Computed values

a Si dangling bond (backed by two Si and one O) near the interface of Al2O3 on Si(001) (0.6 Å into the Si from interface 2, the lower (001) face of Si against Al2O3, total charge 0, reaction: Si• + HCl → Si-Cl + H) was studied in RPBE (remark: one path at one site in one model; the released atom ends up bonded, not free; an end point may not be fully relaxed; more than one step, with one saddle converged; not checked against measurements), where its energy of the transition state relative to the neutral dangling bond alone and HCl in the gas equals 1.63 eV. Within r2SCAN, an In DB (neighbors: 2 As, 1 O) near the HfO₂/InAs(001) interface (In-terminated InAs) (0.3 Å into the InAs from interface 1, the upper cation-terminated (001) face of InAs against HfO2, total charge 0, reaction: In• + HCl → In-Cl + H) (remark: one path at one site in one model; the released atom ends up bonded, not free; not checked against measurements) is found to have an energy of the transition state relative to the neutral dangling bond alone and HCl in the gas of 0.76 eV. Within r²SCAN+rVV10, the As_2O≡Ga• defect near the interface of Al₂O₃ on cation-ended In₀.₅Ga₀.₅As(001) (0.5 Å into the In0.5Ga0.5As from interface 1, the upper cation-terminated (001) face of In0.5Ga0.5As against Al2O3, total charge 0, reaction: among the atoms of Ga• + HCl, a step that breaks As-In, In-O, O-Al and Cl-H and forms In-O, In-Cl, Ga-H and Al-O) (remark: one path at one site in one model; a more direct path may be much lower; an end point may not be fully relaxed; not checked against measurements) is found to have an energy of the transition state relative to the neutral dangling bond alone and HCl in the gas of -0.27 eV. a Ge dangling bond with mixed back-bonding (two O, one Ge) near GeO₂-covered Ge(001), model 2 (1.1 Å into the amorphous GeO2 from interface 1, total charge 0, reaction: Ge• + HCl → Ge-Cl + H) was studied in r2SCAN (remark: one path at one site in one model; the released atom ends up bonded, not free; may include a change elsewhere in the stack; not checked against measurements), where its energy of the transition state relative to the neutral dangling bond alone and HCl in the gas equals 0.43 eV.